| Formula | System | experiment | Theory | Calculated largest eigenvalue gap in the neighborhood of the Fermi level [eV] | Calculated highest occupied to lowest unoccupied eigenvalue gap [eV] |
|---|---|---|---|---|---|
| perovskite potassium metatantalate | radium substituting for potassium (RaK), 1 in 8 | undoped KTaO3 (perovskite, Pm-3m): band gap 3.6 eV | DFT-HSE06 | 3.541 | 0.000 |